DFT results

[WC] tetragonal LiNbPt2 (P4/mmm): density of states within about 0.2 eV of the Fermi level = 0.607 states/eV per atom
[HSE03] tetragonal PdPtSi2 (P4mm), +0.5% uniaxial strain along [100]: density of states within about 0.2 eV of the Fermi level = 0.148 states/eV per atom, energy relative to the unstrained cell = 0.005 meV/atom, uniaxial stress, positive in tension = 0.199 GPa
[r2SCAN+rVV10] tetragonal CaCrCoC2 (I-4m2): density of states within about 0.2 eV of the Fermi level = 0.372 states/eV per atom, spin polarisation near the Fermi level = 10.37 %, largest spin moment on one atom = 1.519 μB
[DFT (PBEsol)] tetragonal V2PdCu (P4/mmm), +3% shear strain between [001] and [110]: density of states within about 0.2 eV of the Fermi level = 0.980 states/eV per atom, mean Fermi velocity = 3.120 10⁵ m/s, energy relative to the unstrained cell = 4.502 meV/atom, shear stress = 3.710 GPa
[TM] Sc4In3Te (Cmmm), on the lattice of Sc4Bi3Te: density of states within about 0.2 eV of the Fermi level = 0.800 states/eV per atom
[MS-PBEl] PdGaBr6 (P-1): density of states within about 0.2 eV of the Fermi level = 0.603 states/eV per atom
[DFT (PBEsol)] tetragonal Ta5Nb4 (I4/mmm): density of states within about 0.2 eV of the Fermi level = 1.351 states/eV per atom
[r2SCAN+SOC] Sc5Ta4S (I4/mmm) (remark: doubtful): density of states within about 0.2 eV of the Fermi level = 0.798 states/eV per atom
[DFT (PBEsol)] rhombohedral Hf2In2C (R-3m), -1.5% biaxial strain in the (0001) plane: density of states within about 0.2 eV of the Fermi level = 0.439 states/eV per atom, energy relative to the unstrained cell = 7.031 meV/atom, mean in-plane stress, positive in tension = -3.801 GPa
[SCAN] tetragonal MgIr2Ga2 (P4/mbm), at 6 GPa: density of states within about 0.2 eV of the Fermi level = 0.230 states/eV per atom
[r2SCAN meta-GGA] monoclinic Zr3Pt2Si4 (C2/m), -0.75% biaxial strain in the (010) plane: density of states within about 0.2 eV of the Fermi level = 0.274 states/eV per atom, energy relative to the unstrained cell = 1.487 meV/atom, mean in-plane stress, positive in tension = -1.935 GPa
[r2SCAN+rVV10] ZrCo5Al2 (R-3m), on the lattice of VCo5Al2 (remark: doubtful): density of states within about 0.2 eV of the Fermi level = 0.485 states/eV per atom, spin polarisation near the Fermi level = -23.89 %, largest spin moment on one atom = 2.128 μB